Formula  Symmetry  Functional  Remark  Heat of formation [eV per atom]
BaAg<sub>2</sub>AlSe<sub>4</sub> (barium silver aluminum selenide)  #23  r2SCAN-L  -  -1.0
ZrNb2SiC4  P3m1  optB88-vdW  doubtful: it includes the strain energy of another functional's geometry  -0.1
Ni2V2O7  C2/c  DFT-PBEsol  not the ground state; doubtful: it includes the strain energy of another functional's geometry  -1.8
Pb<sub>4</sub>SSe<sub>2</sub>Te  #123  DFT (LDA)  -  -0.5
Co-Pt-Cu compound CoPtCu<sub>6</sub>  #187  DFT (r2SCAN)  -  0.0
Mn-Ga-Al compound MnGa<sub>2</sub>Al<sub>6</sub>  #189  DFT (r2SCAN)  -  0.0
CuTaTe₅  Cmcm  BEEF-vdW  -  -0.2
Ge<sub>4</sub>S<sub>5</sub>Te<sub>3</sub>  #156  r2SCAN+D3(BJ)  -  -0.1
Zr<sub>3</sub>N (zirconium nitride)  #182  DFT-PBEsol  -  -1.0
Cs2Rb2Ag2PAs  Pm  rSCAN  doubtful: it includes the strain energy of another functional's geometry  -0.4
Bi<sub>2</sub>GeN<sub>2</sub>O<sub>2</sub>  #164  DFT (LDA)  -  -0.3
Cu-Ni-Al compound CuNi<sub>5</sub>Al<sub>2</sub>  #139  r2SCAN+rVV10  doubtful: it includes the strain energy of another functional's geometry  -0.4
Pb₂SSeSnTe  Cmcm  DFT (r2SCAN)  -  -0.5
Ba-Ir-In compound BaIr<sub>2</sub>In<sub>5</sub>  #71  DFT-PBEsol  -  -0.3
SrAu2Al2  P4/nmm  MACE-MPA-0 (machine-learned potential)  -  -0.6
In<sub>4</sub>Sb (indium antimonide)  #164  PET-MAD-S 1.6 (machine-learned potential)  -  0.1